## Zn2MgCdSe4 in P-42m
PBE results
hole effective mass (harmonic mean over directions): 0.277 m_0

## MgSnSi2N4 in Cm
r2SCAN results
hole effective mass (harmonic mean over directions): 0.961 m_0

## ordered Mg0.5Cd0.5Te in P-4m2
rSCAN results
hole effective mass (harmonic mean over directions): 0.332 m_0

## CdZnC2O6 in R-3, (1+1) SL
PBE results
hole effective mass (harmonic mean over directions): 1.742 m_0

## ordered SnS0.5Se1.5 in P3m1
GLLB-SC results
hole effective mass (harmonic mean over directions): 0.762 m_0

## SbAsS2I2 in P21/m, (2+2) SL
PBE+D3(BJ) results
hole effective mass (harmonic mean over directions): 0.522 m_0

## CdZnSeS in P-4m2, 2 + 2 superlattice
r2SCAN results
hole effective mass (harmonic mean over directions): 0.313 m_0

## HfGeZr2O8 in P1, 2 + 2 superlattice
PBEsol results
remark: doubtful
hole effective mass (harmonic mean over directions): 2.442 m_0

## Al3PAs2 in I-4m2
PBE results
hole effective mass (harmonic mean over directions): 0.267 m_0

## H2CaCdO2Cl2 in P3m1, (2+2) SL
r2SCAN results
remark: doubtful
hole effective mass (harmonic mean over directions): 2.630 m_0

## Sn2Ge2TeSSe2 in Pm, (1+1) SL
rev-vdW-DF2 results
hole effective mass (harmonic mean over directions): 0.435 m_0

## 2H-AlN
PBEsol results
hole effective mass (harmonic mean over directions): 0.641 m_0

## Ga2AsP in P-4m2
r2SCAN results
hole effective mass (harmonic mean over directions): 0.176 m_0

## MgSiS3 in Cc
PBE results
hole effective mass (harmonic mean over directions): 1.929 m_0

## ordered MoSe0.25Te1.75 in Pm
GLLB-SC results
hole effective mass (harmonic mean over directions): 2.190 m_0

## PtPdTi2GeSi in P-4m2, (2+2) SL
PBE results
hole effective mass (harmonic mean over directions): 0.798 m_0